{"formula": "(11-20)-oriented AgBaPdZn surface", "sg": "R3m", "case": "11.2 Å film", "xc": "OFR2", "remark": "doubtful: it includes the strain energy of another functional's geometry", "γ_surf [J/m²]": 0.78}
{"formula": "Ti2NbPd", "sg": "P4/mmm", "case": "(110) surface, 11.2 Å film", "xc": "optB86b-vdW", "remark": "doubtful: it includes the strain energy of another functional's geometry", "γ_surf [J/m²]": 2.26}
{"formula": "(010)-oriented GeO6Si2 surface", "sg": "C2/c", "case": "11.1 Å film", "xc": "vdW-DF3-opt1", "remark": "doubtful: it includes the strain energy of another functional's geometry", "γ_surf [J/m²]": 1.94}
{"formula": "(100)-oriented D022 Al3Nb surface", "case": "3.8 Å film", "xc": "TM", "remark": "doubtful: it includes the strain energy of another functional's geometry", "γ_surf [J/m²]": 2.39}
{"formula": "NbIr", "sg": "Pmma", "case": "(001) surface, 14.5 Å film", "xc": "DFT-PBEsol", "γ_surf [J/m²]": 2.65}
{"formula": "(100)-oriented Cu2GaY2 surface", "sg": "Immm", "case": "4.1 Å film", "xc": "DFT (r2SCAN)", "γ_surf [J/m²]": 1.34}
{"formula": "(001)-oriented AgBaMg surface", "sg": "Pnma", "case": "4.5 Å film", "xc": "DFT (r2SCAN)", "γ_surf [J/m²]": 0.49}
{"formula": "(110)-oriented Ru2WZn surface", "sg": "Fm-3m", "case": "6.4 Å film", "xc": "BLYP", "remark": "doubtful: it includes the strain energy of another functional's geometry", "γ_surf [J/m²]": 1.87}
{"formula": "(110)-oriented Mo2NbW surface", "sg": "F-43m", "case": "4.5 Å film", "xc": "DFT-PBEsol", "γ_surf [J/m²]": 3.04}
{"formula": "(110)-oriented Al3Zn surface", "sg": "P4/mmm", "case": "6.0 Å film", "xc": "WC", "remark": "doubtful: it includes the strain energy of another functional's geometry", "γ_surf [J/m²]": 1.05}
{"formula": "(11-20)-oriented Au2CTi2 surface", "sg": "R-3m", "case": "10.6 Å film", "xc": "HISS", "remark": "doubtful: it includes the strain energy of another functional's geometry", "γ_surf [J/m²]": 2.04}
{"formula": "(100)-oriented AcBLi2S4 surface", "sg": "I-42m", "case": "9.5 Å film", "xc": "MS0", "remark": "doubtful: it includes the strain energy of another functional's geometry", "γ_surf [J/m²]": 0.74}
{"formula": "(110)-oriented AlNbTiW surface", "sg": "F-43m", "case": "6.7 Å film", "xc": "DFT-PBEsol", "γ_surf [J/m²]": 2.36}
{"formula": "(110)-oriented Bi2F2OS surface", "sg": "Pmc21", "case": "10.3 Å film", "xc": "SevenNet-0+D3(BJ) (machine-learned potential)", "γ_surf [J/m²]": 0.56}
{"formula": "(001)-oriented NbNiSi surface", "sg": "Pnma", "case": "3.5 Å film", "xc": "DFT-PBEsol", "γ_surf [J/m²]": 2.66}
{"formula": "NiCuAl2", "sg": "Fm-3m", "case": "(110) surface, 8.2 Å film", "xc": "EAM (force field)", "γ_surf [J/m²]": 1.14}